First-principles data

| compound | case | functional | remark | quadrupole coupling C_Q of ¹¹⁵In [MHz] |
|---|---|---|---|---|
| low-density a-InGaZnO$_4$ (ρ = 5.53 g/cm³) | In atom (bonded to 6 O; 3.54 Å from the defect) at an O vacancy holding one H (charge +1; as H on metal; the missing O was bonded to 3 In and 1 Ga; nearest metals Ga at 1.9 Å, In at 2.2 Å, In at 2.4 Å, In at 2.6 Å and Zn at 3.3 Å) | HSE06 on r2SCAN geometries | such values missed their lab check, which had only other elements; a learned potential made the glass; includes a lasting rearrangement of the glass; the sign means little, as η is near 1 | -211 |